First-principles data

Q: What does PBEsol on HSE06 geometries give for a Ta interstitial (Taᵢ) in 4H-carborundum (P6₃mc) (4H polytype, charge +2, spin 1/2, about Cs symmetry, nucleus: C with 4 Si at 1.77 to 1.90 Å, 4.09 Å from the atom with the most spin, mean of 2 alike)?
A: The isotropic ¹³C hyperfine coupling a is 10.1 MHz, the axial ¹³C hyperfine coupling b (A∥ = a + 2b) is 1.36 MHz and the net spin on the atom (in its Voronoi cell) is 0.011 electrons.

Q: What does r²SCAN on HSE06 geometries give for Mn on C's site in C (Fd-3m) (charge 0, spin 1/2, about D2d symmetry, nucleus: C with 4 C at 1.54 Å, 3.57 Å from the atom with the most spin, mean of 2 alike) (remark: in a test radical the isotropic part was over 25% off the all-electron value)?
A: The isotropic ¹³C hyperfine coupling a is 0.32 MHz and the axial ¹³C hyperfine coupling b (A∥ = a + 2b) is 0.52 MHz.